DFT results

formula, space group, system, method, remark, overall reaction energy per atom removed [eV]
bulk CdF2, Fm-3m, etch reaction CdF2(s) + 2 HBr(g) → CdBr2(g) + 2 HF(g), RPBE//r2SCAN+rVV10, only r2SCAN+rVV10 has a lab check's verdict, -0.49
α-AlF3(01-12) with a single AlF3 ad-unit, -, "reaction Al* + 3 F* + DME(g) → AlF3(DME)(g) (DME = 1,2-dimethoxyethane) at the added Al atom (originally bonded to 5 F), 1.92 nm² slab cell", r2SCAN+rVV10, not checked against measurements, 1.74
HfF4(100), -, "reaction Hf* + 4 F* + 3 Htfac(g) → Hf vacancy + HfF(tfac)3(g) + 3 HF(g) (tfac = trifluoroacetylacetonate) at a top Hf atom (originally bonded to 6 F), 1.52 nm² cell", RPBE//r2SCAN+rVV10, r2SCAN+rVV10 missed its lab check on which materials etch, 1.73
"GaF3(01-12), fivefold site", -, "reaction Ga* + 3 F* + DME(g) → Ga vacancy + GaF3(DME)(g) (DME = 1,2-dimethoxyethane) at a top Ga atom (originally bonded to 5 F), 2.01 nm² slab cell", HSE06-D3(BJ)//r2SCAN+rVV10, not checked against measurements, 2.88
amorphous-state ZrF4, -, "reaction Zr* + 4 F* + PMe3(g) → Zr vacancy + ZrF4(PMe3)(g) at a top Zr atom (originally bonded to 6 F), 1.39 nm² slab cell", HSE06-D3(BJ)//r2SCAN+rVV10, not checked against measurements; one site of one small amorphous model, 1.82
F-terminated bixbyite Y2O3(111) (3.1 F nm⁻²), -, "reaction Y* + 3 F* + 2 Ga(NMe2)3(g) → Y vacancy + YF(NMe2)2(g) + 2 GaF(NMe2)2(g) at a top Y atom (originally bonded to 3 O and 3 F), 1.94 nm² slab cell", rev-vdW-DF2//r2SCAN+rVV10, r2SCAN+rVV10 missed its lab check on which materials etch, 9.23
"F-covered monoclinic HfO2(-111), 18.3 F atoms/nm²", -, "reaction Hf* + 4 F* + 4 H2O(g) → Hf vacancy + Hf(OH)4(g) + 4 HF(g) at a top Hf atom (originally bonded to 6 F; already out on the surface, 6.3 Å from its lattice site), for a reconstructed variant of the surface, lateral cell area 1.31 nm²", ωB97M-V//r2SCAN+rVV10, "r2SCAN+rVV10 missed its lab check on which materials etch; the surface has many rebuilt forms, and lower ones may exist; the surface is metastable, as it has a lower form", 4.71
SnF4(001), -, "reaction Sn* + 4 F* + 3 HCOOH(g) → Sn vacancy + SnF(HCOO)3(g) + 3 HF(g) at a top Sn atom (originally bonded to 6 F), 1.65 nm² cell", RPBE//r2SCAN+rVV10, r2SCAN+rVV10 missed its lab check on which materials etch, 1.56
solid ZnF2, P42/mnm, etch reaction ZnF2(s) + 2 CH3COOH(g) → Zn(CH3COO)2(g) + 2 HF(g), HSE06-D3(BJ)//r2SCAN+rVV10, only r2SCAN+rVV10 has a lab check's verdict, 2.02
fluorinated (110) surface of rutile SnO2 bearing 9.3 F atoms per nm², -, "reaction Sn* + 4 F* + Zn(C2H5)2(g) → Sn vacancy + SnF3(C2H5)(g) + ZnF(C2H5)(g) at a top Sn atom (originally bonded to 5 O and 1 F), 1.29 nm² slab cell", rev-vdW-DF2//r2SCAN+rVV10, r2SCAN+rVV10 missed its lab check on which materials etch; sensitive to the slab's thickness, 3.61